Computed values

Compound  Theory  Valence offset (film less substrate) [eV]  Conduction offset (film less substrate) [eV]
GeO$_{2}$(100) (P4$_{2}$/mnm)/AlTaO$_{4}$(001) (Pbcn) junction  r2SCAN+rVV10 with HSE06 band edges  0.496  -0.737
KF(100) (Fm$\bar{3}$m)/RbYS$_{2}$(10$\bar{1}$1) (R$\bar{3}$m) junction  r2SCAN+rVV10 with HSE06 band edges  -2.51  2.67
ZnTe(111)B (F$\bar{4}$3m)/Ge$_{2}$Sb$_{2}$Te$_{5}$(0001) (P$\bar{3}$m1) junction  r2SCAN+rVV10 with HSE06 band edges  0.320  2.02
BiOCl(001) (P4/nmm)/Bi$_{2}$SiO$_{5}$(100) (Cmc2$_{1}$) junction  r2SCAN+rVV10 with HSE06 band edges  -0.418  -0.792
CaS(100) (Fm$\bar{3}$m)/PbS(100) (Fm$\bar{3}$m) junction  r2SCAN+rVV10 with HSE06 band edges  -1.72  1.23
Pmc21 InGaN2(010) [wurtzite (10-10)] on Cm ScAl3N4(010) [wurtzite (11-20)]  r2SCAN+rVV10 with HSE06 band edges  0.421  -3.02
SnF$_{4}$(001) (I4/mmm)/AlAs(100) (F$\bar{4}$3m) junction  r2SCAN+rVV10 with HSE06 band edges  -5.10  -1.53
R-3 CaSnF6(01-12) on R-3 CaPdF6(01-12)  r2SCAN+rVV10 with HSE06 band edges  -1.15  2.39
P42/mnm GeO2(110) on Fm-3m HfO2(110)  r2SCAN+rVV10 with HSE06 band edges  0.172  -1.51
YCrO3(001)/LaCrO3(001) heterointerface, fit 2  r2SCAN+rVV10 with HSE06 band edges  0.180  0.206
KF(100) (Fm$\bar{3}$m)/GaN(11$\bar{2}$0) (P6$_{3}$mc) junction  r2SCAN+rVV10 with HSE06 band edges  -4.92  0.284
ZnO(11$\bar{2}$0) (P6$_{3}$mc)/MgGeN$_{2}$(010) (Pna2$_{1}$) junction  r2SCAN+rVV10 with HSE06 band edges  -0.232  -1.88
Si$_{3}$N$_{4}$(0001) (P6$_{3}$/m)/AlP(111)A (F$\bar{4}$3m) junction  r2SCAN+rVV10 with HSE06 band edges  -0.120  3.41
NaF(100) (Fm$\bar{3}$m)/CuPN$_{2}$(101) (I$\bar{4}$2d) junction  r2SCAN+rVV10 with HSE06 band edges  -3.09  2.46
CdS(110) (F$\bar{4}$3m)/YCuO$_{2}$(11$\bar{2}$2) (P6$_{3}$/mmc) junction, fit 2  r2SCAN+rVV10 with HSE06 band edges  -0.226  -2.04
HgCdO$_{2}$(11$\bar{1}$) (C2/m)/Ca$_{2}$GeO$_{4}$(100) (Pnma) junction  r2SCAN+rVV10 with HSE06 band edges  0.946  -2.66